Calculated properties

[rev-vdW-DF2] Ta5Sn (Cmmm), (010) surface, 20.5 Å film: work function Φ = 5.16 eV
[GGA-PBEsol] Ta2PtAl3(10-10) slab (P63/mmc, #194), 4.5 Å film: work function Φ = 4.34 eV
[r²SCAN] YbIn3, (111)-oriented slab, about 8 Å thick, with Sn for the outermost In: work function Φ = 3.96 eV
[LDA] Ca2Pd6Sn(0001) slab (P-3m1, #164), 17.9 Å film: work function Φ = 5.00 eV
[HSE] IrRh2, (001)-oriented slab, about 11 Å thick, with Ni for the outermost Ir: work function Φ = 4.98 eV
[LDA] Y3ZnGa3Ge2(10-10) slab (P-62m, #189), 12.2 Å film: work function Φ = 3.26 eV
[vdW-DF-cx] Zr2ZnN(11-20) slab (R-3m, #166), 4.9 Å film (remark: doubtful): work function Φ = 3.00 eV
[HSE] Mn2FeCo (I-4m2), (100) surface, 3.5 Å film: work function Φ = 3.37 eV
[optB88-vdW] TaMo3C2N2(11-20) slab (P-6m2, #187), 5.8 Å film: work function Φ = 4.33 eV
[HSE] Zr3AlN, (110)-oriented slab, about 10 Å thick, with Zn for the outermost Al: work function Φ = 3.14 eV
[r2SCAN-L] Mg3Pd3Ga2(110) slab (Cmcm, #63), 7.7 Å film: work function Φ = 3.85 eV
[r²SCAN] Sc2MnFeCGe2 (Cm), (010) surface, 7.3 Å film (remark: doubtful): work function Φ = 4.01 eV
[r2SCAN+rVV10] ZrReSe4 (C2/m), sheet, 2 layers: work function Φ = 5.57 eV
[r2SCAN+D3(BJ)] VSn2Se6 (P-31m, #162), two-dimensional (2D) nanosheet, 1 layer: work function Φ = 5.98 eV
[rMS-RPBEl] WN (Pm-3m), (110) surface, 6.7 Å film: work function Φ = 3.35 eV [expt.: WN (phase not stated): work function = 5 eV (capacitor top electrode material)]
[GGA-PBEsol] Au2Cu(100) slab (Pnma, #62), 8.3 Å film: work function Φ = 4.92 eV
[GGA-PBEsol] Mg4In3Ga2, (110)-oriented slab, about 8 Å thick (on the ordered crystal's own axes), with Cd for the outermost In: work function Φ = 3.76 eV
[r²SCAN] TaNb2CrN2(100) slab (P4/nmm, #129), 4.6 Å film: work function Φ = 3.89 eV
[HISS+SOC] Sr5O4(101) slab (I4/m, #87), 8.8 Å film: work function Φ = 2.80 eV
[GGA-PBEsol] Ba3Pd7In2, (100) film, about 14 Å thick (on the ordered crystal's own axes) (remark: doubtful: a label or description may not fit the structure that was computed): work function Φ = 3.41 eV
[GGA-PBEsol] CoCu4Al5(100) slab (C2/m, #12), 5.0 Å film: work function Φ = 4.02 eV
[HSE] Co3Ni8(100) slab (C2/m, #12), 3.8 Å film (remark: doubtful): work function Φ = 4.11 eV
[GGA-PBEsol] ZrTiCu(100) slab (P4/nmm, #129), 7.6 Å film: work function Φ = 3.65 eV
[r2SCAN+rVV10] IrNi3(110) slab (P4/mmm, #123), 7.3 Å film: work function Φ = 5.12 eV
[HSE] YCuBC(100) slab (P4/nmm, #129), 5.3 Å film (remark: doubtful): work function Φ = 3.66 eV
[HSE03] CoCuAl(100) slab (P21/m, #11), 3.8 Å film: work function Φ = 4.38 eV
[GGA-PBEsol] YRhSb (F-43m), (110) surface, 6.9 Å film: work function Φ = 3.62 eV
[PBEsol+D3(BJ)] AuAl(110) slab (I4/mcm, #140), 12.3 Å film: work function Φ = 4.18 eV
[GGA-PBEsol] DyWB4(010) slab (Pbam, #55), 5.8 Å film: work function Φ = 4.23 eV
[r2SCAN+D3(BJ)-ATM] Zr3Au3Cu2(10-10) slab (P-62m, #189), 5.9 Å film: work function Φ = 3.87 eV
[rev-vdW-DF2] HfTi4C5 (C2/m), (100) surface, 8.9 Å film: work function Φ = 4.24 eV
[GGA-PBEsol] BaPtGa2(11-20) slab (R-3m, #166), 4.3 Å film: work function Φ = 2.77 eV